First-principles data

Nb4WSiB2 (I4/mcm), (001) surface by DFT (r2SCAN) -> surface energy 2.76 J/m2